Relaxed structures from a DFT study of Ag on Zn's site next to interstitial Li in ZnO (P63mc)

They can include metastable forms, forms that only their symmetry keeps from distorting, and reference structures, such as a clean host or a free molecule. Many lattices were held, and may come from another functional. Learned potentials proposed many of the starting structures, and made any amorphous part.

A supercell with the defect (1 Ag, 1 Li, 70 O and 69 Zn atoms, charge +1, net moment 1 μB), relaxed in HSE06:
141
Lattice="0 11.2078 -5.2115 8.0885 -8.4059 -5.2115 -8.0885 -8.4059 -5.2115" pbc="T T T"
O 0.018 -3.781 -13.679
O 0.011 -9.341 -13.643
Zn -1.618 -4.673 -13.062
Zn -3.276 -1.933 -13.069
Zn 0.04 -1.934 -13.07
Zn 0.003 -7.471 -13.033
Zn 1.63 -4.7 -13.031
Zn 3.233 -1.847 -13.023
O 0.029 -13.086 -11.098
O 1.676 -10.301 -11.085
O 1.604 -4.671 -11.054
O -1.618 -4.636 -11.072
O -3.208 -1.84 -11.083
O -0.027 -1.841 -11.083
O -4.834 0.952 -11.059
O 1.599 0.952 -11.059
O -1.618 -10.228 -11.029
O -3.224 -7.48 -11.038
O -0.012 -7.48 -11.038
O 3.224 -7.483 -11.028
O 3.219 -1.852 -11.046
O 4.852 0.931 -11.046
O -1.618 1.034 -10.732
Zn -1.618 -12.15 -10.588
Zn -0.002 -14.946 -10.45
Zn 0.099 -9.38 -10.511
Zn -1.618 -6.477 -10.488
Zn 1.627 -12.158 -10.436
Zn 1.614 -6.536 -10.419
Zn -3.241 -3.715 -10.435
Zn 0.005 -3.715 -10.435
Zn 3.221 -3.727 -10.439
Zn -4.836 -0.916 -10.436
Zn 1.601 -0.916 -10.436
Zn 4.846 -0.933 -10.417
Zn -6.474 1.863 -10.428
Zn 3.239 1.863 -10.428
Zn 6.471 1.864 -10.426
Zn -1.618 -0.955 -10.327
Zn -3.308 1.93 -10.318
Zn 0.073 1.93 -10.317
Li -1.618 -8.563 -8.957
O -1.618 -12.379 -8.65
O 1.606 -12.129 -8.454
O -3.239 -9.279 -8.49
O 0.003 -9.281 -8.489
O -1.618 -6.674 -8.463
O 4.859 -6.545 -8.454
O -3.215 -3.762 -8.458
O -0.02 -3.762 -8.458
O -6.458 -3.73 -8.465
O 3.222 -3.73 -8.465
O -4.821 -0.941 -8.459
O 1.586 -0.941 -8.46
O 4.835 4.626 -8.468
O 3.231 -9.347 -8.434
O -4.89 -6.513 -8.443
O 1.654 -6.514 -8.443
O 6.471 -3.723 -8.418
O -1.618 -0.946 -8.39
O 4.842 -0.935 -8.432
O -6.463 1.846 -8.446
O 3.227 1.846 -8.446
O -3.258 1.889 -8.36
O 0.022 1.889 -8.359
O 6.471 1.857 -8.44
O -4.86 4.684 -8.417
O -1.618 4.678 -8.416
O 1.625 4.685 -8.417
Zn 4.836 -4.676 -7.863
Zn -6.444 -1.87 -7.857
Zn 3.208 -1.87 -7.858
Zn -4.831 -10.256 -7.828
Zn 1.596 -10.257 -7.828
Zn 4.855 -10.278 -7.813
Zn 3.26 -7.478 -7.817
Zn -1.618 -4.738 -7.84
Zn -4.857 -4.648 -7.816
Zn 1.621 -4.649 -7.816
Zn -3.234 -1.899 -7.794
Zn -0.001 -1.899 -7.794
Zn 6.471 -1.849 -7.825
Zn -4.86 0.911 -7.788
Zn -1.618 0.946 -7.807
Zn 1.625 0.911 -7.788
Zn 4.85 0.935 -7.822
Zn 3.222 3.707 -7.819
Zn -3.239 3.764 -7.776
Zn 0.003 3.765 -7.776
Zn -1.618 6.547 -7.794
Zn 1.62 6.56 -7.812
Zn -3.356 -7.425 -7.723
Zn 0.12 -7.426 -7.723
Ag -1.615 -10.707 -7.494
O -1.618 -4.695 -5.866
O 4.824 -4.68 -5.887
O 3.177 -1.896 -5.874
O -6.464 -7.478 -5.838
O 3.228 -7.478 -5.839
O 6.471 -7.478 -5.845
O -3.253 -7.444 -5.788
O 0.018 -7.445 -5.788
O -4.84 -4.671 -5.841
O 1.605 -4.671 -5.841
O -3.225 -1.885 -5.827
O -0.01 -1.885 -5.827
O -1.618 0.93 -5.827
O 1.629 0.923 -5.817
O -3.237 3.748 -5.805
O 0.001 3.748 -5.804
O 3.249 3.735 -5.843
O -1.618 6.546 -5.818
O 1.634 6.554 -5.835
O 0.001 9.337 -5.834
Zn 4.753 -0.974 -5.299
Zn -4.886 -6.514 -5.175
Zn -1.618 -6.532 -5.172
Zn 1.65 -6.514 -5.175
Zn 4.855 -6.54 -5.239
Zn -3.22 -3.75 -5.207
Zn -0.015 -3.751 -5.207
Zn 3.225 -3.753 -5.225
Zn -4.823 -0.941 -5.196
Zn -1.618 -0.934 -5.205
Zn 1.588 -0.941 -5.195
Zn -3.236 1.866 -5.222
Zn 0.001 1.866 -5.222
Zn 3.239 1.87 -5.208
Zn -1.618 4.68 -5.189
Zn 1.633 4.679 -5.228
Zn 0.006 7.473 -5.205
O -3.232 -3.74 -3.23
O -0.003 -3.739 -3.23
O 3.247 -3.723 -3.243
O -1.618 -0.942 -3.227
O 1.622 -0.941 -3.222
O -0.006 1.861 -3.243
Zn 0.018 3.73 -2.652
Zn -0.002 -1.873 -2.602
Zn -1.618 0.928 -2.615
Zn 1.593 0.928 -2.605
